First-principles data

PBE+D3(BJ) predicts that a two-dimensional structure of Sb2SSeTe (remark: doubtful) has an electron affinity of 4.9 eV. HSEsol predicts that a sheet of MoSTe (two layers, turned 180°, S over Mo) (remark: doubtful) has an electron affinity of 3.3 eV. PBE predicts that a two-dimensional structure of ZrSSe (bilayer, parallel stacking, Se over Zr) (remark: doubtful) has an electron affinity of 5.3 eV. PBE+D3(BJ) predicts that a two-dimensional structure of WS2 (2L, θ = 180°, S atop W) has an electron affinity of 3.9 eV. LDA gives a two-dimensional structure of WSe2 (bilayer, parallel stacking, Se over Se) an electron affinity of 3.9 eV. HSE06@PBE gives a sheet of MoTe2 (two layers, turned 180°, Te over Te) (remark: doubtful: the step to a band edge, which was taken from another method's bands, may not hold here) an electron affinity of 3.5 eV. LDA gives a sheet of In2SeS (two layers, parallel, Se over S) (remark: doubtful) an electron affinity of 5.2 eV. HSE06@PBE gives a two-dimensional structure of GeBi2Te4 (untwisted bilayer, Te over a subsurface Te site of the other layer) an electron affinity of 4.0 eV. HSE06 gives a two-dimensional structure of CdF2 (bilayer, one layer rotated by 180°, F directly above F) an electron affinity of 4.7 eV. rSCAN gives a two-dimensional structure of WSSe (2L, θ = 180°, S atop Se) (remark: doubtful) an electron affinity of 3.4 eV. rSCAN gives a sheet of HfSe2 an electron affinity of 5.5 eV. vdW-DF-cx gives a two-dimensional structure of AsSbSe2Te (bilayer, one layer rotated by 180°, Se directly above Se) (remark: doubtful) an electron affinity of 5.0 eV.